First-principles data

| compound | case | method | remark | ΔE_mix vs. isostructural 2D CoBr2 and 2D ZnBr2 [meV per atom] |
|---|---|---|---|---|
| Zn3CoBr8 | freestanding sheet | LDA | doubtful: it includes the strain energy of another functional's geometry | 0.391 |